Calculated properties

With HSE06 on r2SCAN geometries, we obtain for the N vacancy at the prismatic stacking fault on (11-20) in GaN (P63mc) (with a shift of 1/2[1-101], charge +1) (remark: not checked against measurements) an E_seg at the site nearest the fault plane, negative for binding of -0.473 eV. Calculations on an isolated pair of neutral Be and Rb atoms (lowest electronic state found, relative to the separate atoms) with scalar-relativistic LDA (remark: not checked against measurements) yield an energy relative to the separated atoms at R = 0.8 Å of 92.56 eV, an energy relative to the separated atoms at R = 0.9 Å of 62.55 eV, an energy relative to the separated atoms at R = 1 Å of 42.37 eV, an energy relative to the separated atoms at R = 1.1 Å of 28.82 eV, an energy relative to the separated atoms at R = 1.2 Å of 19.82 eV and an energy relative to the separated atoms at R = 1.3 Å of 13.90 eV. With DFT-LDA, we obtain for anatase TiO₂:Nd (2 Nd replacing Ti, 1 O vacancy, 12-formula-unit cell) (most stable arrangement identified, P1 cell fully relaxed at 0 GPa, ideal anatase axis convention with a ≤ b) (remark: the same calculation in r2SCAN+rVV10 missed its lab check; the anatase cell is partly reconstructed) a wavenumber of the soft transverse optical phonon polarised along a of 69 1/cm, a soft-mode wavenumber along b of 288 1/cm, a frequency of the soft mode polarized along c of 296 1/cm, a soft-mode fraction of the ionic dielectric constant along a of 0.08, a fraction of the b-axis ionic permittivity due to the soft mode of 0.12 and a fractional soft-mode contribution to ε_ion along c of 0.16. Calculations on the reaction SiHCl3(g) → SiHCl2* + Cl* (dissociative adsorption) at the two atoms of one dimer (bare Si and bare Si) on otherwise H-covered Si0.5Ge0.5(001)-2×1 (2.46 nm² cell) with transition-state theory on RPBE//r2SCAN+rVV10 (remark: r2SCAN+rVV10 missed its lab check on barriers; one random arrangement of the alloy) yield a log₁₀ of the rate of crossing the barrier from the gas, per free site, in s⁻¹, at p = 1 Torr and T = 400 °C of -2.9, a log₁₀ of the rate of crossing the barrier from the gas, per free site, in s⁻¹, at p = 1 Torr and T = 600 °C of -1.9, a log₁₀ of the rate of crossing the barrier from the gas, per free site, in s⁻¹, at p = 1 Torr and T = 800 °C of -1.2 and a log₁₀ of the rate of crossing the barrier from the gas, per free site, in s⁻¹, at p = 1 Torr and T = 1000 °C of -0.7. Calculations on Ni_C in cubic C (Fd3̄m) (total magnetic moment 0 μB for q = +2 and 1 μB for q = +1) with HSE yield an E(2+/+) - E_VBM of 0.24 eV and an E_CBM - E(2+/+) of 5.05 eV. Calculations on the (314̄0)-oriented 180° domain wall in SiC with the wurtzite structure (IDB* inversion domain boundary, kinks every 3½ unit cells, wall step by motion of these kinks, biaxial strain of +2% normal to the c axis) with r2SCAN+rVV10 yield an average silicon bond length within a domain of 1.908 Å, a l_av(Si), domain wall of 1.900 Å and a mean bond length of Si at the moving wall's transition state of 1.897 Å. With ωB97M-V//r2SCAN+rVV10, we obtain for methylsilane adsorbed on Si(100)-(2×1), with one Cl on each dimer atom (1.18 nm² cell) (remark: not checked against measurements) an adsorption energy of the intact molecule, negative when bound of -0.22 eV. Calculations on the reaction O-H* + Ru(cymene)(chd) → O-Ru(chd)(cymene·H)* (Ru(cymene)(chd) = (1,3-cyclohexadiene)(p-cymene)ruthenium) at a full inhibitor layer of acetic acid (bound by AcOH + OH* → C2H3O2* + H2O; 3.4 per nm²) on amorphous SiO₂ with 4.1 OH/nm² (A = 1.45 nm², P = 10 Pa) with transition-state theory on HSE06-D3(BJ)//r2SCAN+rVV10 (remark: not checked against measurements; an unconfirmed saddle; one patch of a glass that a learned potential made; the slab has a lower form; with estimated vibrations) yield a log k (base 10, k in s⁻¹) for the surface reaction from the adsorbed state at 250 °C of -17.7. Calculations on free-standing monolayer 1H-NbS2 with one S vacancy in the upper face (simulation cell: periodic layer of 47 atoms) with rev-vdW-DF2 yield a work function (upper face) of 6.08 eV. With harmonic transition-state theory on r2SCAN+rVV10//rev-vdW-DF2, we obtain for Al(CH₃)₂(ads) + TiF₄(ads) → Al(CH₃)₂F(ads) + TiF₃(ads) on Al-terminated γ-TiAl(110) (remark: the same calculation in rev-vdW-DF2 missed its lab check on barriers; the energy of spin polarization is rev-vdW-DF2's; the slab's lower magnetic state isn't used) a base-10 logarithm of the per-site reverse rate constant in s⁻¹ at 300 °C and unit coverages of 11.0. Calculations on Cr_In in bixbyite In₂O₃ (Ia3̄) (net charge 0, electron spin 3/2, host In site with 6 bonds to O averaging 2.18 Å, symmetry close to S₆) with PBEsol on HSE06 geometries yield a total chromium spin population of 2.73 electrons, a total indium spin population of 0.13 electrons and a total oxygen spin population of 0.15 electrons. Calculations on an O atom (bonded to 1 In, 1 Ga and 1 Zn; 3.20 Å from the defect) at interstitial H (charge -1; as a hydroxyl; nearest metals Zn at 2.4 Å, Ga at 2.4 Å, Zn at 2.7 Å, In at 3.1 Å and In at 3.3 Å) in am-InGaZnO₄ with r²SCAN (remark: not checked against measurements; a learned potential made the glass; metals trap two of the electrons, and in HSE06 such forms are almost never as stable as charge +1; includes a lasting rearrangement of the glass; without the cell's charged background, about 0.2 eV higher per unit of positive charge; with the core hole its sign may differ) yield an O 1s XPS binding energy shift (initial-state approximation) referenced to the mean of all O sites in the defect-free film of -0.29 eV and an initial-state chemical shift of the O 1s XPS binding energy from the same atom's defect-free value of -0.29 eV.